fluorinated (111) surface of cubic bixbyite Y2O3 with 3.1 bridging F atoms per nm², surface Y atom (bonded to 5 O, and to O of the adsorbate; 1.4 Å below the adsorbate-free surface's top heavy atom; one of 3 alike) beside reacted HCOOH (split into CHO2 (on Y) and H (on O)), coverage 0.52 per nm² by r²SCAN ΔSCF on r²SCAN+rVV10 geometries (remark: its lab check passed, but had no case like this; its calibration, in a metal, may not carry over; other products may be lower; less sure for a transition metal in a compound) → Y 3d5/2 binding energy (referenced to the vacuum level of the adsorbate-free surface, calibrated to one measured line) 161.49 eV